Computed values

compound & functional & remark & dimerisation energy (per dimer, negative if bound) [eV] \\
\hline
gaseous GaBr3 & r²SCAN+rVV10 & - & -0.98 \\
gaseous InF(C2H5)2 & HSE06-D3(BJ)//r²SCAN+rVV10 & only r2SCAN+rVV10 has a lab check's verdict & -1.94 \\
gaseous AlBr3 & HSE06-D3(BJ)//r²SCAN+rVV10 & only r2SCAN+rVV10 has a lab check's verdict & -1.35 \\